First-principles data

cubic HgTl in Pm-3m | PBEsol | heat of formation: -0.02 eV atom⁻¹
tetragonal CaPb2SnTe4 in P4/mmm | HSE06 | volume per atom: 33.6 Å³ per atom
Ti4ZnInN2 in P-6m2, B substituting for N, 1 in 8 | PBEsol | substitution energy E_sub: 2.96 eV
TaNb2Ge2 in P4/mbm | PBEsol | bulk modulus: 198 GPa
orthorhombic Ga3P2As in C222, neutral Ga_P (site 3 of 3), 24-atom supercell, elemental reference states | SCAN+rVV10 (remark: doubtful: it includes the strain energy of another functional's geometry) | energy of formation: 2.14 eV
monoclinic FeAuSb4 in P2_1/c | r2SCAN+rVV10 | electronic density of states near the Fermi level (within about 0.4 eV): 0.520 states/eV per atom
tetragonal TaNi14Ga in P4/mmm, Mn_Ni (site 1 of 5), 1 of 28 replaced | r2SCAN+rVV10 | electronic density of states near the Fermi level (within about 0.4 eV): 0.884 states/eV per atom | spin polarization near EF: -58.10 % | net magnetic moment of the simulation cell (spin only): 15.64 μ_B | maximum local spin moment: 3.746 μ_B
Sn3Ge2 in I-4m2, neutral Sn vacancy (site 1 of 3), 30-atom cell, Sn-rich | PBEsol | energy of formation: 1.79 eV
hexagonal YRh2Zn3 in P6/mmm, neutral V_Y, cell size N_atoms = 36 | r²SCAN | electronic density of states near the Fermi level (within about 0.4 eV): 0.542 states/eV per atom
monoclinic ScSb3Se6 in Cm | HSE06+D3(BJ) | calculated widest band gap in the vicinity of the Fermi level: 0.711 eV | calculated energy of the lowest unoccupied state relative to the highest occupied state: 0.711 eV
monoclinic Hf2SnSSe5 in Cm, Bi_Se (site 3 of 3), 1 of 30 replaced | r2SCAN+D3(BJ) | calculated energy of the lowest unoccupied state relative to the highest occupied state: 0.000 eV
tetragonal Hf4Mn in I4/m, neutral Hf_Mn, cell size N_atoms = 25 | PBEsol | electronic density of states near the Fermi level (within about 0.4 eV): 1.067 states/eV per atom
VGa2Al8 in P-1, (001) surface, 6.9 Å film | PET-OMAD-S (machine-learned potential) | surface energy γ: 0.89 J m⁻²
tetragonal VGa3 in I4/mmm, (100) facet, 9.2 Å thick | PBEsol | surface energy γ: 1.63 J m⁻²
tetragonal PuTe2 in P4/nmm | OFR2 | net magnetic moment μ: 1.69 μ_B/atom
enargite Cu3AsS4, Co_As, 1 of 4 replaced | r²SCAN | lattice parameter a: 7.331 Å | b: 6.358 Å | unit-cell edge length c: 6.094 Å | average distance from the dopant site to its 4 nearest neighbors: 2.126 Å | atomic volume change ΔΩ/Ω0: -1.887 %
SrAl4O7 in C2/c, Cu substituting for Al (site 2 of 2), 1 in 16 | DD-RSH-CAM | calculated energy of the lowest unoccupied state relative to the highest occupied state: 5.652 eV | net magnetic moment of the simulation cell (spin only): 2 μ_B | maximum local spin moment: 1.434 μ_B
ZrVO4 in C2/m, F substituting for O (site 2 of 4), 6.25% F | r2SCAN+D3(BJ) | calculated energy of the lowest unoccupied state relative to the highest occupied state: 0.535 eV
AuCuSi in F-43m | PBEsol | bulk modulus: 139 GPa
MgPtAgGa in F-43m, Cd substituting for Mg, 1 in 8 | HSE06 (remark: doubtful) | electronic density of states near the Fermi level (within about 0.4 eV): 0.277 states/eV per atom
monoclinic Sc6ZnSe5 in C2/m, (010) facet, 17.2 Å thick | HISS | vacuum work function: 2.76 eV
triclinic ordered Cd0.8Hg0.2S0.8Se0.2 in P1, As_S (site 4 of 4), 1 of 16 replaced | PBEsol | substitution energy E_sub: 1.83 eV
Si4CGe3 in P3m1, (11-20) surface, 7.4 Å film | r2SCAN+rVV10 | ionisation energy: 5.10 eV
A7 Sb, Sc_Sb, doped with 6.25% scandium | PBEsol | electronic density of states near the Fermi level (within about 0.4 eV): 0.249 states/eV per atom